Calculated properties

| formula | space group | theory | remark | B/G | longitudinal speed of sound [km s⁻¹] | shear sound velocity [km s⁻¹] | average speed of sound [km s⁻¹] | TD [K] | minimum lattice thermal conductivity [W m⁻¹ K⁻¹] |
|---|---|---|---|---|---|---|---|---|---|
| ZnScInS4 | Imma | DFT-r2SCAN | - | 2.36 | 5.61 | 2.92 | 3.27 | 352 | 0.83 |
| AgPt4Te8 | #216 | r2SCAN+rVV10 | metallic, and in good metals electrons carry most of the heat | 2.77 | 3.13 | 1.54 | 1.73 | 171 | 0.38 |
| SrIr2Sn2 | #129 | DFT-r2SCAN | metallic, and in good metals electrons carry most of the heat | 3.29 | 3.92 | 1.82 | 2.05 | 217 | 0.53 |
| Ca4CuAuN2 | #38 | DFT-r2SCAN | metallic, and in good metals electrons carry most of the heat | 1.73 | 4.71 | 2.69 | 2.99 | 331 | 0.78 |
| W4Mn | #87 | DFT-r2SCAN | metallic, and in good metals electrons carry most of the heat | 2.22 | 4.85 | 2.57 | 2.87 | 344 | 0.90 |
| Ti2NbGa3 | #65 | DFT-r2SCAN | metallic, and in good metals electrons carry most of the heat | 1.84 | 5.84 | 3.28 | 3.65 | 434 | 1.1 |
| Ru3PdGa4 | #47 | DFT-r2SCAN | metallic, and in good metals electrons carry most of the heat | 2.14 | 5.70 | 3.06 | 3.42 | 426 | 1.2 |
| La4Mg3Al | #166 | DFT-r2SCAN | metallic, and in good metals electrons carry most of the heat | 1.62 | 3.88 | 2.26 | 2.50 | 239 | 0.48 |
| EuIBr | #62 | r2SCAN+rVV10 | - | 2.10 | 3.02 | 1.63 | 1.82 | 171 | 0.35 |
| CaAlO(BO3) | #37 | DFT-r2SCAN | - | 3.17 | 7.16 | 3.38 | 3.80 | 482 | 1.4 |
| Sc4NiZn3 | P4/mmm | DFT-r2SCAN | metallic, and in good metals electrons carry most of the heat | 1.91 | 5.46 | 3.03 | 3.38 | 386 | 0.94 |
| C9H8MnO8 | P-1 | r2SCAN+rVV10 | - | 2.20 | 5.23 | 2.78 | 3.11 | 444 | 1.4 |
| Y3MgIr3Zn2 | #38 | DFT-r2SCAN | metallic, and in good metals electrons carry most of the heat | 2.73 | 4.21 | 2.09 | 2.35 | 260 | 0.65 |
| CaLa2Sn9 | #123 | DFT-r2SCAN | metallic, and in good metals electrons carry most of the heat | 2.14 | 3.59 | 1.93 | 2.15 | 213 | 0.46 |
| SrSe2 | #62 | r2SCAN+rVV10 | - | 1.57 | 4.29 | 2.52 | 2.80 | 281 | 0.59 |
| ScMg2Bi | #123 | DFT-r2SCAN | metallic, and in good metals electrons carry most of the heat | 2.57 | 3.73 | 1.89 | 2.11 | 220 | 0.51 |
| BaPtRhO6 | P312 | DFT-r2SCAN | - | 2.81 | 4.74 | 2.33 | 2.61 | 314 | 0.85 |
| Pr3WO6(BO3) | P63 | DFT-r2SCAN | - | 2.23 | 5.52 | 2.93 | 3.27 | 411 | 1.1 |
| Ca3Pt4Ga2 | #12 | DFT-r2SCAN | metallic, and in good metals electrons carry most of the heat | 2.71 | 3.79 | 1.89 | 2.12 | 228 | 0.55 |
| alpha-iron(II) sulphate | - | r2SCAN+U | - | 1.78 | 5.94 | 3.37 | 3.75 | 492 | 1.4 |
| Mo5Al22 | #43 | DFT-r2SCAN | metallic, and in good metals electrons carry most of the heat | 1.36 | 7.79 | 4.74 | 5.24 | 630 | 1.6 |
| Ca2Pt2GaGe3 | #8 | DFT-r2SCAN | metallic, and in good metals electrons carry most of the heat | 1.94 | 3.70 | 2.05 | 2.28 | 254 | 0.61 |
| MoGa12 | #229 | DFT-r2SCAN | metallic, and in good metals electrons carry most of the heat | 1.45 | 4.92 | 2.95 | 3.26 | 372 | 0.88 |
| Tl2P2S6 | #71 | DFT-r2SCAN | - | 1.73 | 2.56 | 1.46 | 1.62 | 164 | 0.35 |